First-principles data

Formula & Space group & Functional & Result \\
\hline
triclinic C11H8N2 & P-1 & r²SCAN+rVV10 & effective electron mass at 5° to the c direction 2.1 m_e; electron effective mass along a direction 13° from [100] 5.5 m_e; effective electron mass at 13° to the b* axis 11 m_e \\
Y4Rh7Sb6 & Im-3m & DFT-r2SCAN & absorption cross section per unit volume of a small sphere in water from 400 to 700 nm 16 μm²/μm³; absorption cross section per unit volume of a small sphere in water from 700 to 1350 nm 4.9 μm²/μm³ \\